Simulation summary

Compound & Symmetry & System & Functional & Remark & Result \\
\hline
substitutional N at the O site in a-InGaZnO with In:Ga:Zn = 1:1:4 & - & O site originally coordinated by four Zn atoms at 1.99, 2.03, 2.04 and 2.09 Å & HSE06 hybrid DFT & a learned potential made the glass; not checked against measurements, and a related check on crystals missed; one site in one model & reaction energy Er for occupying the vacant O site from ½N₂ (charge state going from 0 to -1, electron chemical potential at the CBM, negative if downhill) -0.25 eV; reaction energy Er for occupying the vacant O site from ½N₂ (charge state going from +2 to -1, electron chemical potential at the CBM, negative if downhill) -0.53 eV \\
dehydrated a-SiO₂ surface carrying free OH groups (1.4 per nm²) alongside strained, exposed Si atoms & - & O atom (in C5H9O2; bonded to C; accepting an H bond from O) of reacted tBuCOOH (split into C5H9O2 (on Si) and H (on O)), adsorbed at a surface density of 0.69 × 10¹⁴ per cm² & PBEsol ΔSCF on r2SCAN+rVV10 geometries & not checked against measurements; one small patch, and a learned potential made the glass; the surface is metastable, as it has a lower form; other products may be lower & core-level O 1s binding-energy shift (relative to O bonded to C in gaseous tBuCOOH) 0.15 eV \\
lone Fe atom on a substrate-free pristine GaS single layer & - & at its landing site & r2SCAN+rVV10 & - & Fe Bader charge 0.43 e; atomic moment of iron by Hirshfeld analysis 3.60 μB; net spin moment 4 μB; shortest Fe–S distance d_min 2.52 Å \\
SiCl₄ on an a-Ta₂O₅ surface with an OH density of 4.7 nm⁻² & - & undissociated, 0.79 molecules/nm² & r2SCAN+rVV10 & one small patch, and a learned potential made the glass; the surface is metastable, as it has a lower form; at best metastable, as a reacted form is lower in r2SCAN+rVV10 & closest-contact distance between adsorbate Cl and surface Ta atoms not bonded to each other 3.98 Å; largest change in Si–Cl bond distance upon adsorption 0.010 Å \\
gas-phase oxidative addition RhCp + H2O → RhHCp(OH) & - & - & ωB97M-V//ωB97X-D3(BJ) & this method missed its lab check on activation energies & Δ‡H at 298 K (singlet PES, referenced to separated reactants) 38.8 kJ/mol \\
t-phase HfO₂ (space group P42/nmc) with 12.5 cation% Sc and 12.5 cation% Nb & - & cell and ions relaxed to zero stress, single Hf₂₄Sc₄Nb₄O₆₄ SQS cell & r2SCAN+rVV10 & not checked against measurements & shortest axis of the pseudocubic unit cell 5.039 Å; median of the three pseudocubic lattice parameters 5.046 Å; longest pseudocubic lattice parameter 5.182 Å \\
beta-silicon nitride & P6₃/m & substitutional magnesium impurity at the silicon site (Mg_Si), charge 0, spin 1, about Cs symmetry, nucleus: N with 3 Si at 1.72 to 1.74 Å, 5.58 Å from the atom with the most spin, mean of 2 alike & DD-PBE0 on HSE06 geometries & - & a_iso(¹⁴N) 1.41 MHz; nitrogen-14 anisotropic hyperfine parameter (A∥ − a)/2 0.92 MHz; CQ(¹⁴N) -2.18 MHz; Voronoi spin population of the atom 0.030 electrons \\
Si(001)-(2×1) slab with the remaining surface sites passivated by hydrogen & - & band of the Si-C stretch of CH bonded to C and Si (mixed with the motion of the slab's own bonds; 2 modes per cell) at the reacting site after the step C2H2(g) → C2H2* (at the two atoms of one dimer (bare Si and bare Si)), supercell cross-section 2.4 nm² & rev-vdW-DF2 & not checked against measurements; the product may have lower forms & surface-normal component of the infrared intensity per cell 4.8 km/mol \\
SiI₃OCH(CH₃)₂(a) → SiI₂OCH(CH₃)₂(a) + I(a) on the Si-terminated (111) face of TiSi₂, Strukturbericht C54 & - & - & harmonic transition-state theory on optB88-vdW//rev-vdW-DF2 & the same calculation in rev-vdW-DF2 missed its lab check on barriers & log10(k1/s⁻¹), forward step, T = 200 °C 10.1; log10(k1/s⁻¹), forward step, T = 300 °C 10.5; log10(k1/s⁻¹), forward step, T = 400 °C 10.8; log10(k_rev/s⁻¹) at 300 °C, per site at unit coverages 0.2; log10 of the probability of reaction per surface impingement from the gas at 300 °C -0.2 \\
splitting of chemisorbed AlClI₃ into adsorbed AlI₃ and a chlorine adatom on Al-terminated θ-CuAl₂(001) & - & - & harmonic transition-state theory on r2SCAN+rVV10//rev-vdW-DF2 & the same calculation in rev-vdW-DF2 missed its lab check on barriers; an adsorbate has partly split; no saddle was found on the path & log10(k1/s⁻¹), forward step, T = 200 °C 11.7; log10(k1/s⁻¹), forward step, T = 300 °C 12.2; log10(k1/s⁻¹), forward step, T = 400 °C 12.5 \\
Al & Fm-3m & free-standing 0.69 nm thick (111) film, 3 atomic layers, with 7.3 F atoms/nm² adsorbed in an ordered layer on the top face & r2SCAN meta-GGA & not checked against measurements; partly reconstructed from the ideal cut & fluorine adsorption energy ΔE_ads per adatom (referenced to ½ F₂, negative if favorable, without zero-point correction) -4.27 eV \\
WH₂Cl⁻ formation by electron attachment to gas-phase WH₂Cl₂ with loss of a neutral chlorine atom & - & - & r2SCAN-D4//ωB97X-D3(BJ) & not checked against measurements & 0 K thermochemical limit for the reaction 3.06 eV \\
Ni-substituted Σ5 (310)[001] STGB (Ru site) of CsCl-type RuAl & - & 3.55 solutes per nm² of boundary & PBEsol + Landauer transport & the same calculation in r2SCAN missed its lab check on pure metals' clean boundaries; the solute hardly binds there; the solute's site lies off the boundary plane; may not be converged & ΔRA relative to the clean boundary 0.090 fΩ m²; resistance-area product 2.33 fΩ m²; average electron reflection coefficient 75.4 %; Landauer–Büttiker conductance per unit area 0.3232 ×10¹⁵ S/m² \\
isolated Ga atom on substrate-free 1H-MoSe₂ single layer with two side-by-side through-thickness Se divacancies & - & - & HSE06+rVV10 on r2SCAN+rVV10 geometries & not checked against measurements; leaving the opening costs more & energy barrier for passing through the monolayer from the landing site 0.08 eV \\
ferroelectric Pca2_1 Hf₀.₅Zr₀.₅O₂(001) film sandwiched between Mo(110) electrodes under short-circuit conditions & - & 10 cation layers thick, ordered alloy, bcc Mo strained to match the film, abrupt interfaces, single domain, polarization referenced to cubic fluorite & PBEsol with a finer k-mesh on r2SCAN+rVV10 geometries & the same calculation in r2SCAN+rVV10 missed its lab check; includes any change in the interface's bonding & ΔφBn on switching P from pointing toward the electrode to pointing away from it 0.18 eV \\
orthorhombic Ca1 Sn1 & Cmcm & crystal structure from r2SCAN, cell edges c, a, b in order of increasing length & GGA-PBEsol & - & ballistic conductance per unit area across the (111) plane 0.315 ×10¹⁵ S/m² \\
free pair of neutral helium and iodine atoms & - & lowest-energy state found, μ > 0 for I(δ+) polarity & scalar-relativistic r2SCAN & - & permanent dipole moment (PDM) at R = 0.8 Å 2.01 D; permanent dipole moment (PDM) at R = 0.9 Å 1.19 D; permanent dipole moment (PDM) at R = 1 Å -0.08 D; permanent dipole moment (PDM) at R = 1.1 Å -1.58 D; permanent dipole moment (PDM) at R = 1.2 Å -2.33 D; permanent dipole moment (PDM) at R = 1.3 Å -2.33 D \\
Sr-doped monoclinic HfO₂ (P21/c) with Sr on 3.12% of cation sites and charge-compensating vacancies on 1.56% of O sites & - & film constrained in plane to the (001) net of the polar phase, biaxially strained by 0%, own lowest-energy orientation, alloy modeled by one Hf₃₁SrO₆₃ SQS & r2SCAN+rVV10 & - & mean Born dynamical charge of Sr 2.68 e; mean Born dynamical charge of Hf 5.11 e; mean Born dynamical charge of O -2.56 e \\
gas-phase dissociation MoO2Cl(OMe) → MoO2Cl + OCH3 & - & - & B2GP-PLYP-D3(BJ)//ωB97X-D3(BJ) & not checked against measurements & BDE at 0 K 4.35 eV \\
monoclinic hafnium oxide & P2₁/c & substitutional silicon impurity at the hafnium site (Si_Hf), uncharged defect, silicon relaxed away from the ideal site & r2SCAN meta-GGA & - & smallest eigenvalue of the on-site force-constant matrix of Si 24.5 eV/Å²; middle eigenvalue of the on-site force-constant matrix of Si 35.5 eV/Å²; largest eigenvalue of the on-site force-constant matrix of Si 39.4 eV/Å² \\
aqueous-phase acidic hydrolysis of the silicon–nitrogen bond by H₃O⁺ in silicon nitride modeled as the Si(NHSiH₃)₂(NH₂)-NH₂ cluster & - & 3 additional explicit H₂O, etchant at 1 mol L⁻¹, associative reaction path & ωB97M-V/C-PCM//B3LYP-D4 & this method missed its lab check & ΔG of the reactant complex vs. separated reactants (25 °C) -19.9 kJ/mol; G(first intermediate, adduct) − G(separated reactants) at 25 °C -14.3 kJ/mol; free energy of intermediate 2 (an adduct) with respect to the isolated reactants at 25 °C 0.5 kJ/mol; free energy of the third transition state (2 hydrogen transfers) relative to the isolated reactants at 25 °C 1.2 kJ/mol; relative Gibbs energy of intermediate 3 (adduct, 25 °C, separated reactants = 0) -56.8 kJ/mol; ΔG(TS4) vs. separated reactants (Si–N cleavage, 25 °C) -49.4 kJ/mol \\
the sublimation Li8(OtBu)8(s) → Li8(OtBu)8(g) & - & molecular crystal, space group I-4, 1 formula unit per primitive cell & PBE0-D4//rev-vdW-DF2 & the same calculation in rev-vdW-DF2 missed its lab check on differences between like compounds; the crystal's structure is less sure, from a coarse mesh & static-lattice sublimation energy 137.4 kJ/mol; subl. enthalpy (298 K) 134.6 kJ/mol; D4 contribution to ΔE_sub (static) 167.3 kJ/mol \\
aqueous half-reaction [Ti(OH)(H2O)5]³⁺ + e⁻ ⇌ [Ti(OH)(H2O)5]²⁺ & - & - & ωB97M-V/C-PCM//B3LYP-D4 with no outer waters and a literature proton hydration energy & the same calculation in ωB97M-V/SMD missed its lab check & standard reduction potential vs. SHE 1.96 V \\
β-silicon carbide & - & vacant Si lattice site, charge state +2, free-carrier scattering neglected, defect concentration 1 × 10²⁰ cm⁻³ & HSE06 (partly with r2SCAN force constants) + T-matrix and Boltzmann transport & the same calculation in r2SCAN missed its lab check on dopants that give free carriers; the defect's scattering is probably a little low; the change in the bonds probably reaches beyond the atoms calculated; rough, as its electronic state depends on the k-points; a lower structure may have been missed; this charge state may not be the stable one & average inverse relaxation time for phonon-defect scattering at 2 THz 1.3 ns⁻¹; average inverse relaxation time for phonon-defect scattering at 3 THz 7.6 ns⁻¹; average inverse relaxation time for phonon-defect scattering at 4 THz 28 ns⁻¹; average inverse relaxation time for phonon-defect scattering at 6 THz 180 ns⁻¹; average inverse relaxation time for phonon-defect scattering at 8 THz 220 ns⁻¹; average inverse relaxation time for phonon-defect scattering at 12 THz 130 ns⁻¹ \\